| Formula | Symmetry | Case | Theory | Remark | Result |
|---|---|---|---|---|---|
| CoSi$_{2}$ | Fm-3m | (111) cleavage through a layer of interstitial H, fluorite-type structure, 2.05 H per nm² (1 per 4 primitive surface cells), charge-neutral cell, cleaved between atomic planes 1.53 Å apart, Si-terminated on both sides | r2SCAN+rVV10 on r2SCAN geometries | not checked against measurements | change in relaxed work of separation per H atom (bulk-to-surface segregation energy, negative if embrittling) -1.36 eV; relaxed (W$_{sep}$ − W$_{sep}$,pure)/W$_{sep}$,pure -11.6 %; energy per unit cross-sectional area to cleave into two relaxed surfaces 3.40 J m⁻² |
| Ir | Fm-3m | (111) cleavage through a layer of interstitial H, H areal density 15.63 nm⁻², i.e. 1 per 2D primitive cell, uncharged cell, interlayer spacing 2.22 Å at the cut | PBEsol on rescaled r2SCAN geometries | - | change in relaxed work of separation per H atom (bulk-to-surface segregation energy, negative if embrittling) -1.37 eV; relaxed (W$_{sep}$ − W$_{sep}$,pure)/W$_{sep}$,pure -64.7 % |
| TiN | Fm-3m | (100) cleavage through a layer of interstitial H, areal density of H 2.79 per nm² (1 every 4 planar primitive cells), neutral cell, cut across a 2.12 Å interlayer gap, mixed Ti/N termination on each face | RPBE on rescaled r2SCAN geometries | not checked against measurements | change in relaxed work of separation per H atom (bulk-to-surface segregation energy, negative if embrittling) -2.02 eV; relaxed (W$_{sep}$ − W$_{sep}$,pure)/W$_{sep}$,pure -43.3 %; energy per unit cross-sectional area to cleave into two relaxed surfaces 1.158 J m⁻² |